{"compound": "gas-phase ligand exchange Ni(CH2CHCH2)Cp + SiF4 → NiCpF + SiF3CH2CHCH2", "method": "transition-state theory with Eckart tunneling on ωB97M-V//ωB97X-D3(BJ)", "remark": "not checked against measurements; needs a change of spin, so may be far slower; another path, which needs no crossing of spins, may set the rate", "log10 of the fraction of collisions that react via the triplet pathway at 100 °C in the high-pressure limit": -17.5, "log10 of the fraction of collisions that react via the triplet pathway at 200 °C in the high-pressure limit": -14.7, "log10 of the fraction of collisions that react via the triplet pathway at 300 °C in the high-pressure limit": -12.9, "log10 of the fraction of collisions that react via the triplet pathway at 400 °C in the high-pressure limit": -11.6}
{"compound": "vapor-phase conversion of Ga(CH3)3 to Ga(CH3C(O)O)(CH3)2 by protonolysis with CH3C(O)OH (byproduct CH4)", "method": "transition-state theory with Eckart tunneling on ωB97M-V//ωB97X-D3(BJ)", "remark": "this method missed its lab check on rates; overstated, as the saddle lies below the reactants", "common logarithm of the limiting high-pressure reaction probability per collision at 100 °C": -2.0, "common logarithm of the limiting high-pressure reaction probability per collision at 200 °C": -2.7, "common logarithm of the limiting high-pressure reaction probability per collision at 300 °C": -3.2, "common logarithm of the limiting high-pressure reaction probability per collision at 400 °C": -3.4}
{"compound": "gas-phase abstraction Mo(PhEt)2 + CH3 → Mo(cyclo[C(CHCH3)CHCHCHCHCH])(PhEt) + CH4", "system": "PhEt: ethylbenzene", "method": "transition-state theory with Eckart tunneling on ωB97M-V//ωB97X-D3(BJ)", "remark": "not checked against measurements", "common logarithm of the limiting high-pressure reaction probability per collision at 100 °C": -9.0, "common logarithm of the limiting high-pressure reaction probability per collision at 200 °C": -8.1, "common logarithm of the limiting high-pressure reaction probability per collision at 300 °C": -7.4, "common logarithm of the limiting high-pressure reaction probability per collision at 400 °C": -6.8}
{"compound": "AlH(CH3)2 + CF3 → AlH(CH2)(CH3) + CHF3 (abstraction, gas phase)", "method": "transition-state theory with Eckart tunneling on ωB97M-V//ωB97X-D3(BJ)", "common logarithm of the limiting high-pressure reaction probability per collision at 100 °C": -8.5, "common logarithm of the limiting high-pressure reaction probability per collision at 200 °C": -7.9, "common logarithm of the limiting high-pressure reaction probability per collision at 300 °C": -7.4, "common logarithm of the limiting high-pressure reaction probability per collision at 400 °C": -7.0}
{"compound": "oxidative addition reaction Ru(CH2CHCHCH2)(CO)2 + CH4 → RuH(CH2CHCHCH2)(CH3)(CO)2 in the gas phase", "method": "transition-state theory with Eckart tunneling on ωB97M-V//ωB97X-D3(BJ)", "remark": "this method missed its lab check on rates; may be far slower at low pressure", "common logarithm of the limiting high-pressure reaction probability per collision at 100 °C": -12.2, "common logarithm of the limiting high-pressure reaction probability per collision at 200 °C": -10.5, "common logarithm of the limiting high-pressure reaction probability per collision at 300 °C": -9.4, "common logarithm of the limiting high-pressure reaction probability per collision at 400 °C": -8.6}
{"compound": "gas-phase ligand substitution of Ir(CH2CHCH2)(CO)3 with SiH3N(CH3)2, giving Ir(N(CH3)2)(CO)3 and releasing SiH3CH2CHCH2", "method": "transition-state theory with Eckart tunneling on ωB97M-V//ωB97X-D3(BJ)", "remark": "not checked against measurements; a far lower saddle may exist", "common logarithm of the limiting high-pressure reaction probability per collision at 100 °C": -25.1, "common logarithm of the limiting high-pressure reaction probability per collision at 200 °C": -21.4, "common logarithm of the limiting high-pressure reaction probability per collision at 300 °C": -19.0, "common logarithm of the limiting high-pressure reaction probability per collision at 400 °C": -17.3}
{"compound": "gas-phase ligand exchange Rh(EtCp)(cod) + AlH3 → RhH(cod) + AlH2(EtCp)", "system": "cod: 1,5-cyclooctadiene", "method": "transition-state theory with Eckart tunneling on ωB97M-V//ωB97X-D3(BJ)", "remark": "not checked against measurements; in ωB97M-V at 300 °C it's limited by the products' separation, so only an upper bound; one step's saddle wasn't found in DFT", "common logarithm of the limiting high-pressure reaction probability per collision at 100 °C": -14.7, "common logarithm of the limiting high-pressure reaction probability per collision at 200 °C": -11.0, "common logarithm of the limiting high-pressure reaction probability per collision at 300 °C": -8.5, "common logarithm of the limiting high-pressure reaction probability per collision at 400 °C": -6.9}
{"compound": "gas-phase reaction WOF2I2 + HI → WOFI3 + HF", "method": "transition-state theory with Eckart tunneling on ωB97M-V//ωB97X-D3(BJ)", "remark": "this method missed its lab check on rates", "common logarithm of the limiting high-pressure reaction probability per collision at 100 °C": -14.6, "common logarithm of the limiting high-pressure reaction probability per collision at 200 °C": -12.4, "common logarithm of the limiting high-pressure reaction probability per collision at 300 °C": -10.9, "common logarithm of the limiting high-pressure reaction probability per collision at 400 °C": -9.9}